{"compound": "ordered Ge0.25Si0.75", "space_group": "Pmma, orthorhombic", "system": "Ga on the Si site (site 3 of 3), 1 in 24", "method": "r2SCAN meta-GGA", "ΔE_sub [eV]": 0.62}
{"compound": "SnS", "space_group": "Pnma, orthorhombic", "system": "(010) surface, 10.0 Å film", "method": "DFT (PBEsol)", "mean nearest-neighbour (NN) spacing [Å]": 2.545, "slab thickness between the outermost nuclei [Å]": 7.701, "shortest interatomic distance [Å]": 2.469}
{"compound": "ordered WS1.5Se0.5", "space_group": "Pm, monoclinic", "system": "atomically thin sheet, 1 layer", "method": "DFT-LDA", "remark": "doubtful: it includes the strain energy of another functional's geometry", "formation energy [eV atom⁻¹]": -0.89}
{"compound": "Pt5NiGe3Si", "space_group": "Amm2, orthorhombic", "method": "DFT (PBEsol)", "unit cell dimension a [Å]": 7.360, "unit-cell edge length b [Å]": 3.471, "unit-cell edge length c [Å]": 11.93}
{"compound": "InGa5N6", "space_group": "P3m1, trigonal", "system": "C on the N site (site 1 of 6), 1 in 18", "method": "DFT (PBE)", "ΔE_sub [eV]": 3.10}
{"compound": "K4PtNiH4", "space_group": "P4/mmm, tetragonal", "system": "neutral vacancy on the K sublattice (5-fold site), 30-atom cell", "method": "DFT (PBEsol)", "mean outward relaxation of the nearest neighbours around the defect [Å]": 0.140, "largest displacement of a host atom [Å]": 0.910}
{"compound": "NbSe2", "space_group": "P6_3/mmc, hexagonal", "system": "atomically thin sheet, 1 layer", "method": "PET-OMAD-S (machine-learned potential)", "remark": "doubtful: it includes the strain energy of another functional's geometry", "formation energy [eV atom⁻¹]": -0.86}
{"compound": "TiO2", "system": "film with its surfaces parallel to the (001) planes, about 14 Å thick, with Se for the outermost O", "method": "DFT-LDA", "ionisation energy [eV]": 6.82}
{"compound": "ordered Sn0.5Ge0.5", "space_group": "F-43m, cubic", "system": "(110) surface, 11.0 Å film, hydrogen-capped", "method": "DFT (PBEsol)", "ionisation energy [eV]": 4.45}
{"compound": "FeSb2", "space_group": "Pnnm, orthorhombic", "system": "(001) surface, 7.8 Å film", "method": "r2SCAN meta-GGA", "remark": "doubtful: it includes the strain energy of another functional's geometry", "surface energy σ [J/m^2]": 1.25}
{"compound": "OsPtO4", "space_group": "Cmmm", "system": "(010) surface, 12.9 Å film", "method": "DFT (PBE)", "calculated E_gap [eV]": 0.00}
{"compound": "ordered ZnSe0.75Te0.25", "space_group": "Amm2, orthorhombic", "method": "Stillinger-Weber (force field)", "arithmetic mean of the Voigt and Reuss shear moduli [GPa]": 33.45, "Young's modulus (Voigt–Reuss–Hill average) [GPa]": 87.35, "ν_VRH": 0.306, "polycrystalline longitudinal elastic wave velocity v_l [km/s]": 4.731, "isotropic aggregate V_S [km/s]": 2.502, "θ_D from the mean sound velocity [K]": 287.4}